DFT results

crystal	symmetry	case	method	result
InScPI	P4mm	-	rev-vdW-DF2	formation enthalpy -0.68 eV/atom
antifluorite Na2S	Fm-3m	+0.5% biaxial strain in the (001) plane	PET-OMat-S+D3(BJ) (machine-learned potential)	strain energy 0.220 meV atom⁻¹; mean in-plane stress (negative in compression) 0.312 GPa
cubic perovskite SrCrO3	Pm-3m	-	r²SCAN+rVV10	total magnetic moment per atom 0.00 μB per atom
Ba2BiTaO6	R-3	+3% biaxial strain in the (10-10) plane	DFT-PBEsol	strain energy 11.21 meV atom⁻¹; mean in-plane stress (negative in compression) 5.079 GPa